Calculated properties

| compound | symmetry | system | method | density of states N(E) averaged over approximately E_F ± 0.4 eV [states/eV per atom] |
|---|---|---|---|---|
| hexagonal HfNi6Si4 | P-6m2 | neutral point defect H_i, 33-atom host supercell | SG4 | 0.453 |
| hexagonal Sc4GaN3 | P6_3/mmc | - | r2SCAN | 0.214 |
| tetragonal Ta2NbSb | P4_2/mmc | neutral point defect V_Nb, 32-atom host supercell | rev-vdW-DF2 | 0.634 |
| Ge7Si3C4 | Cm | - | MS-PBEl | 0.138 |